Simulation summary

Q: What does DD-r2SCAN give for a Hf interstitial in diamond cubic Si (lowest-energy configuration for each charge state) (remark: the spin is unsure)?
A: The defect relaxation volume for q = 0 is 11.3 Å^3, the biaxial strain coefficient of the formation energy, (001) plane, tensile strain positive, charge state q = 0 is -89 meV/%, the strain sensitivity of the defect formation energy under [110] uniaxial tensile stress, signed minimum over orientations (q = 0) is -43 meV/% and the rate of change of the formation energy with uniaxial-stress tensile strain along [110], q = 0, highest value over orientations is -40 meV/%.

Task: estimate the PBEsol result for a S interstitial in InGaZnO₄ (indium gallium zinc oxide) (P2/m) (ordered cations, minimum-energy point on the diffusion path) (remark: a rival form or path lies close; not checked against measurements).
Answer: defect relaxation volume for q = 0 20.5 Å^3

Task: estimate the r2SCAN result for C on La's site in hexagonal La2O3 (P-3m1) (in its lowest form at each charge) (remark: the same atoms are lower as another defect; not checked against measurements).
Answer: relaxation volume for q = -3, E_F at the VBM 21.3 Å^3 and defect relaxation volume in charge state -3 at E_F = E_CBM 20.4 Å^3

Q: What does DD-r2SCAN give for a vacant Zn site complexed with a substitutional Li impurity at the Zn site in wurtzite ZnO (P6₃mc) (lowest-energy configuration for each charge state) (remark: not checked against measurements)?
A: The relaxation volume for q = -1, E_F at the VBM is 0.7 Å^3, the defect relaxation volume in charge state -1 at E_F = E_CBM is -1.8 Å^3, the strain derivative of the defect formation energy, dE_f/dε, for biaxial tension in the (001) plane, q = -1, E_F at the VBM is -2 meV/%, the strain sensitivity of the defect formation energy under [100] uniaxial tensile stress, signed minimum over orientations (q = -1, Fermi level at VBM) is -1 meV/% and the strain coefficient of the formation energy (tension positive) for uniaxial loading along [100] with free lateral relaxation, most positive over orientations, charge -1, Fermi level at E_V is 0 meV/%.

Task: estimate the PBEsol result for a Cr substitutional in W (Im-3m) (remark: this method missed its lab check).
Answer: trace of the relaxation volume tensor -3.8 Å^3, formation energy sensitivity to equibiaxial tensile strain in the (110) plane, ∂E_form/∂ε 90 meV/% and ∂E_form/∂ε for [100] uniaxial loading with free lateral relaxation, tensile strain positive 34 meV/%

Task: estimate the r2SCAN result for a C interstitial in Al₃Sc intermetallic (Pm-3m).
Answer: relaxation volume in a 216-site supercell 7.8 Å^3, shortest defect–Al distance 2.03 Å and Bader charge of the C defect atom -3.26 e

Task: estimate the PBEsol result for a substitutional Hf impurity at the Mo site in alpha-MoSi₂ (I4/mmm) (remark: not checked against measurements).
Answer: trace of the relaxation volume tensor 6.6 Å^3, formation energy sensitivity to equibiaxial tensile strain in the (001) plane, ∂E_form/∂ε -87 meV/% and ∂E_form/∂ε for [100] uniaxial loading with free lateral relaxation, tensile strain positive -32 meV/%

Q: What does r2SCAN give for off-center C on Ta's site in TaSi2 (P6222)?
A: The relaxation volume in a 243-site supercell is -0.6 Å^3, the shortest defect–Si distance is 1.86 Å, the off-centre displacement of the C defect atom from its site is 1.25 Å and the Bader charge of the C defect atom is -2.66 e.

Task: estimate the r2SCAN result for Mg on Si's site next to a vacancy of N in β-Si3N4 (P63/m) (in its lowest form at each charge) (remark: not checked against measurements).
Answer: relaxation volume for q = +1, E_F at the VBM 10.7 Å^3, defect relaxation volume in charge state +1 at E_F = E_CBM 13.0 Å^3, strain derivative of the defect formation energy, dE_f/dε, for biaxial tension in the (001) plane, q = +1, E_F at the VBM -322 meV/%, strain sensitivity of the defect formation energy under [100] uniaxial tensile stress, signed minimum over orientations (q = +1, Fermi level at VBM) -127 meV/% and strain coefficient of the formation energy (tension positive) for uniaxial loading along [100] with free lateral relaxation, most positive over orientations, charge +1, Fermi level at E_V -31 meV/%

Q: What does r2SCAN give for interstitial C in C (Fd-3m) (in its lowest form at each charge)?
A: The relaxation volume for q = +1, E_F at the VBM is 10.7 Å^3, the defect relaxation volume in charge state +1 at E_F = E_CBM is 11.5 Å^3, the minimum dE_f/dε over defect orientations for biaxial tensile strain in the (001) plane, q = +1, E_F at the VBM is -783 meV/%, the max. slope of formation energy vs. (001) biaxial tensile strain across orientational variants of the defect, q = +1, E_F = VBM is -232 meV/%, the strain sensitivity of the defect formation energy under [110] uniaxial tensile stress, signed minimum over orientations (q = +1, Fermi level at VBM) is -386 meV/% and the strain coefficient of the formation energy (tension positive) for uniaxial loading along [110] with free lateral relaxation, most positive over orientations, charge +1, Fermi level at E_V is -115 meV/%.

Q: What does HSE06 give for Be on Hf's site in monoclinic HfO2 (P21/c) (in its lowest form at each charge) (remark: not checked against measurements)?
A: The relaxation volume for q = -2, E_F at the VBM is 3.9 Å^3, the defect relaxation volume in charge state -2 at E_F = E_CBM is 3.8 Å^3, the strain derivative of the defect formation energy, dE_f/dε, for biaxial tension in the (001) plane, q = -2, E_F at the VBM is -79 meV/% and the slope of defect formation energy vs. tensile strain, uniaxial stress along [100], charge -2, Fermi level at the valence band edge is -113 meV/%.

Task: estimate the PBEsol result for Ca on Al's site next to a vacancy of Al in wurtzite AlN (P63mc) (in the lowest form on its migration path) (remark: the pair may not be bound; not checked against measurements).
Answer: relaxation volume for q = -4, E_F at the VBM 17.6 Å^3 and defect relaxation volume in charge state -4 at E_F = E_CBM -8.8 Å^3